DFT results

Formula  Symmetry  System  Method  Remark  Result
rocksalt zirconium nitride  -  magnesium dopant on a zirconium site (MgZr)  GGA-PBEsol  not checked against measurements  Ω<sub>rel</sub> -2.4 Å3; dE_f/dε for biaxial strain in the (001) plane, tension positive 65 meV/%; strain derivative of the defect formation energy under uniaxial tension along [100] 27 meV/%
gaseous MoCp2(OMe)2  -  name: bis(cyclopentadienyl)dimethoxomolybdenum  ωB97X-D3(BJ)  -  min. Mo-C distance (centre to ligand) 2.258 angstrom; longest Mo–C distance from the central atom to a ligand 2.373 angstrom; distance between the central Mo atom and a coordinating O atom 2.011 angstrom; centroid–Mo–centroid angle of the Cp rings 138 deg; minimum Cp–Mo–O angle 104 deg; maximum Cp–Mo–O angle 107 deg
gas-phase ion-pair formation e⁻ + PMe2(NEt2) → PMe(NEt2)⁺ + CH3⁻ + e⁻  -  -  ωB97M-V//ωB97X-D3(BJ)  not checked against measurements  thermochemical reaction threshold ΔE(0 K) 8.90 eV
baddeleyite (zirconia)  -  scandium dopant on a zirconium site (ScZr), charge -1, atom: O with 2 Zr at 2.03 to 2.12 Å and 1 Sc at 2.07 Å, 2.1 Å from the defect  HSE06 ΔSCF on r2SCAN geometries  such values missed their lab check  ΔE<sub>B</sub>(O 1s) relative to the same site in the perfect lattice -0.49 eV; O 1s BE shift referenced to the mean over O sites in the pristine host -0.74 eV
HfO2  Pca21  interstitial H next to interstitial H, in its lowest form at each charge  HSE  the pair may not be bound; not checked against measurements  E<sub>f</sub>(strained) − E<sub>f</sub>(unstrained) for q = +2 at E<sub>F</sub> = E<sub>VBM</sub>, hydrostatic ΔV/V<sub>0</sub> = -1.5% 79 meV; E<sub>f</sub>(strained) − E<sub>f</sub>(unstrained) for q = +2 at E<sub>F</sub> = E<sub>VBM</sub>, hydrostatic ΔV/V<sub>0</sub> = +1.5% -88 meV; formation enthalpy change of the defect in charge state +2 with -2% equibiaxial strain in the (001) plane, Fermi energy at the valence-band edge 179 meV; formation enthalpy change of the defect in charge state +2 with +2% equibiaxial strain in the (001) plane, Fermi energy at the valence-band edge -146 meV; change in defect formation energy at -1% strain under uniaxial stress along [100], charge state +2, Fermi level at the VBM 72 meV; change in defect formation energy at +1% strain under uniaxial stress along [100], charge state +2, Fermi level at the VBM -68 meV
niobium phosphide (NbP)  No. 109  isolated [100] nanowire with a diameter of 0.49 nm, made, 4 atoms per unit cell, composition Nb<sub>2</sub>P<sub>2</sub>  r²SCAN  this method missed its lab check on elements' work functions; counted from a Fermi level inside its gap  Φ 4.04 eV
bare W(110)  -  C atom (bonded to 2 H, O and C) of intact adsorbed BuOH, coverage 0.88 per nm²  r2SCAN ΔSCF on r2SCAN+rVV10 geometries  its lab check passed, but had no case like this  binding energy E<sub>b</sub> of the carbon 1s level with respect to the Fermi energy after calibration to one experimental line 286.70 eV
silicon-I  -  sulfur-vacancy complex (SSi–VSi), charge +1, spin 1/2, about Cs symmetry, nucleus: Si with 4 Si at 2.34 to 2.38 Å, 5.91 Å from the atom with the most spin, mean of 2 alike  r2SCAN on HSE06 geometries  the isotropic part lacks core polarization  A<sub>iso</sub>(²⁹Si) -22.0 MHz; anisotropic ²⁹Si hyperfine constant b (A∥ = a + 2b) -3.53 MHz
non-crystalline InGaZnO<sub>4</sub>  -  O atom (bonded to 1 In, 1 Ga and 1 Zn; 3.72 Å from the defect) at interstitial H (charge -1; as a hydroxyl; nearest metals Ga at 2.4 Å, In at 2.6 Å, Ga at 2.7 Å, Zn at 2.8 Å and In at 3.3 Å)  HSE06 on r2SCAN geometries  such values missed their lab check; a learned potential made the glass; it may ionize in a larger cell; metals trap two of the electrons, and in HSE06 such forms are almost never as stable as charge +1  ¹⁷O C_Q 5.34 MHz
OH- and NH-terminated β-Si<sub>3</sub>N<sub>4</sub>(0001) (6.0 OH/nm², 6.0 NH/nm²)  -  Hf(NO3)4 adsorbed, supercell area of 1.50 nm²  r2SCAN+rVV10  includes a surface proton's move; the slab has a lower form  change in the cell's dipole moment on adsorption (positive if its positive end points outward) -0.04 e Å; zero-point vibrational energy correction to E<sub>ads</sub> 0.05 eV; entropy of adsorption in the harmonic approximation at 250 °C and 1 bar -217 J/(mol K)
cubic gallium arsenide  -  interstitial copper (Cu<sub>i</sub>), ground-state structure at each charge state q  DD-r2SCAN  -  relaxation volume ΔV<sub>rel</sub> of the +1 charge state, Fermi energy at the valence band edge 9.5 Å3; defect relaxation volume in charge state +1 at E<sub>F</sub> = E<sub>CBM</sub> 27.8 Å3; biaxial strain coefficient of the formation energy ((001) plane, tensile strain positive) in charge state +1, Fermi energy at the valence-band maximum -51 meV/%; rate of change of formation energy with axial tensile strain, stress applied along [110] only, charge +1, electron chemical potential at the valence band maximum -25 meV/%
clean Ru(0001)  -  reaction MoO2Cl2 → MoO2Cl* + Cl* at a full inhibitor layer of bis(dimethylamino)dimethylsilane (bound by SiMe2(NMe2)2 → SiC6H17N2* + ½ H2; 1.9 per nm²), less one molecule per cell,, lateral cell area 1.57 nm², under 10 Pa of gas  transition-state theory on optB88-vdW//r2SCAN+rVV10  not checked against measurements; an upper limit; with estimated vibrations  log10 of the site-normalised net rate (s⁻¹) at 250 °C, parallel reactions not considered 4.2; log10 of the site-normalised net rate (s⁻¹) at 400 °C, parallel reactions not considered 4.2; log10 of the site-normalised net rate (s⁻¹) at 550 °C, parallel reactions not considered 4.1
Ti(CH<sub>3</sub>CH(CH<sub>3</sub>)O)(NH<sub>2</sub>) adsorbed on a (100)-oriented TiN substrate with a mixed N/Ti terminating layer  -  -  optB88-vdW//rev-vdW-DF2  the same calculation in rev-vdW-DF2 missed its lab check  E<sub>form</sub> (ref. Ti(s), CH<sub>4</sub>(g), H<sub>2</sub>O(g), NH<sub>3</sub>(g), H<sub>2</sub>(g)) -0.88 eV
TaN(100) (cubic, clean, distorted)  -  Mo atom (bonded to 6 C) of intact adsorbed Mo(CO)6, coverage = 0.65/nm2  RPBE ΔSCF on r2SCAN+rVV10 geometries  not checked against measurements; the thin slab distorts; the surface is metastable, as it has a lower form; the slab is probably too thin, so it may be 0.4 eV off; less sure for a transition metal in a compound  Mo 3d5/2 binding energy plus the adsorbate-free surface's work function minus the 3d5/2 binding energy of Mo bonded to 6 C in gaseous molybdenum hexacarbonyl -3.41 eV
hydroxylated (101) face of α-cristobalite SiO<sub>2</sub> with 4.9 OH nm⁻² present as single silanols  -  band of the symmetric C-H stretch of CH2 bonded to two C (mixed with the symmetric C-H stretch of CH3 bonded to C; one mode per cell) at the reacting site after the step O-H* + Si(nPr)Cl3 → O-Si(nPr)Cl2* + HCl, simulation cell of 1.6 nm²  GGA-PBEsol  not checked against measurements; the product may have lower forms; rough, from few k-points  in-plane IR intensity per cell (x + y) 12 km/mol
molybdenum disilicide (MoSi<sub>2</sub>)  No. 139  argon displaced off-center from the molybdenum lattice site  r2SCAN + defect scattering theory  not checked against measurements; only the initial slope, as a whole at.% may add far less; may not be converged with the cell's size  average residual resistivity per at.% over crystal directions, dilute limit 178 μΩ cm per at.%; a-axis residual resistivity per atomic percent in the dilute limit 248 μΩ cm per at.%; c-axis residual resistivity per atomic percent in the dilute limit 38.1 μΩ cm per at.%